First-principles data

| compound | symmetry | system | theory | remark | classical capture barrier from the configuration-coordinate curves (electron capture at charge +1) [eV] | classical capture barrier from the configuration-coordinate curves (hole capture at charge 0) [eV] |
|---|---|---|---|---|---|---|
| wurtzite gallium mononitride | P6_3mc, no. 186 | Be_Ga–Mg_Ga center, spin-polarized, total moment 1 μB at charge state +1 and 0 μB at charge state 0 | HSE06 | one charge is never the lowest (negative U); the spin is unsure; such barriers missed their lab check, and real ones can be far lower | 0.75 | 0.09 |